Task: estimate the PBE0-D3(BJ)//ωB97X-D3(BJ) result for the gas-phase dissociative ionization e⁻ + HfCl4(NCMe) → HfCl4 + MeCN⁺ + 2 e⁻ (NCMe: acetonitrile) (remark: not checked against measurements).
Answer: thermochemical threshold energy at 0 K 12.51 eV

Task: estimate the r²SCAN ΔSCF on r²SCAN+rVV10 geometries result for a Cl atom (bonded to 3 Mo of the surface) of reacted SiHCl3 (split into Cl2HSi (on O) and Cl (on Mo)) on O(2×1)/Mo(110) with threefold-hollow adsorption at θ_O = 0.5 (coverage 0.89 per nm²) (remark: its lab check passed, but had no case like this; other products may be lower).
Answer: core-level Cl 2p3/2 binding energy (from the Fermi level, calibrated to one measured line) 199.09 eV

Q: What does optB88-vdW//rev-vdW-DF2 give for the reaction CH2CCHC* + O* → CHCCHC* + OH* on the Ir(111) surface (remark: the same calculation in rev-vdW-DF2 missed its lab check; a much lower path may exist)?
A: The activation barrier from the separately adsorbed reactants is 1.58 eV.

Task: estimate the RPBE//r²SCAN+rVV10 result for N/Cu(100) with 7.9 N atoms nm⁻² adsorbed on the originally clean surface (1.01 nm² cell) (remark: r2SCAN+rVV10 missed its lab check on level shifts).
Answer: work function 4.43 eV and change in work function from the unmodified surface 0.09 eV

Q: What does r²SCAN+rVV10//rev-vdW-DF2 give for the reaction RhCp(CO)2* + O* → RhCp(CO)* + CO2* on Rh(211) (remark: the same calculation in rev-vdW-DF2 missed its lab check; a bond is so stretched that an adsorbate may be little more than its pieces; the saddle is only one stage's, and another may be higher; the barrier may be far too high, as the path may not begin at the reactant's lowest pose; DFT didn't follow the whole path; the slab's lower magnetic state isn't used)?
A: The activation barrier from the separately adsorbed reactants is 1.59 eV.

Task: estimate the rev-vdW-DF2//r²SCAN+rVV10 result for PH3 on low-cristobalite SiO2(101) with OSiMe3 and OH densities of 2.4 and 2.4 per nm², respectively (coverage 0.61 per nm², intact) (remark: not checked against measurements; one of several forms of this termination).
Answer: adsorption energy (negative if bound) -0.32 eV

Q: What does r²SCAN+rVV10 on rescaled r²SCAN geometries give for F trapped at a vacancy of Ti in TiAl (space group P4/mmm) (F next to 4 Ti, one Al atom moved from its own site to a site of Ti) (remark: not checked against measurements; run without spin, though r2SCAN would give the crystal moments)?
A: The binding energy of interstitial F to the vacancy (positive if they attract, without zero-point energy) is 1.08 eV and the binding energy of interstitial F to the vacancy (positive if they attract, with zero-point energy from r2SCAN) is 1.09 eV.

Task: estimate the rev-vdW-DF2 result for PF adsorbed on Si-terminated MnP-type RhSi(011) (axes b < a < c).
Answer: net Bader charge on the adsorbate -0.27 e, work function change on adsorption (one adsorbate per 1.58 nm²) 0.14 eV and highest harmonic wavenumber of the adsorbate 719 cm-1

Q: What does PBEsol (partly with r²SCAN force constants) + T-matrix and Boltzmann transport give for a magnesium dopant on a zinc site in zinc(II) selenide (ZnSe) (neutral) (remark: the same calculation in r2SCAN missed its lab check)?
A: The threshold defect concentration (lowering the lattice thermal conductivity at 300 K by 10%) is 1.2e+20 cm⁻³.

Q: What does scalar-relativistic r²SCAN give for an isolated pair of neutral K atoms (lowest electronic state found, relative to the separate atoms) (remark: not checked against measurements)?
A: The interaction energy (1.1 Å apart) is 69.44 eV, the interaction energy (1.2 Å apart) is 50.61 eV, the interaction energy (1.3 Å apart) is 36.76 eV, the interaction energy (1.4 Å apart) is 26.85 eV, the interaction energy (1.5 Å apart) is 19.59 eV and the interaction energy (1.6 Å apart) is 14.23 eV.

Q: What does RPBE ΔSCF on r²SCAN+rVV10 geometries give for a Ru atom (in C10H9Ru; bonded to 10 C, and to Pt of the surface) of the adsorbed product of the step RuCp2 → C10H9Ru* + H* (RuCp2 dissociates at a C-H bond of a ring) on clean Pt(111) (coverage 0.94 per nm²) (remark: its lab check passed, but had no case like this; the program warned about the relaxation's electronic state; its calibration, in a metal, may not carry over; the product may have lower forms; less sure for a transition metal in a compound)?
A: The core-level Ru 3d5/2 binding energy (from the Fermi level, calibrated to one measured line) is 280.39 eV.

Q: What does scalar-relativistic Hartree-Fock give for an isolated C⁰–S⁰ atom pair (lowest electronic state found, relative to the separate atoms) (remark: not checked against measurements)?
A: The interaction energy (0.35 Å apart) is 707.2 eV, the interaction energy (0.4 Å apart) is 502.7 eV, the interaction energy (0.45 Å apart) is 367.3 eV, the interaction energy (0.5 Å apart) is 275.9 eV, the interaction energy (0.6 Å apart) is 167.5 eV and the interaction energy (0.7 Å apart) is 108.5 eV.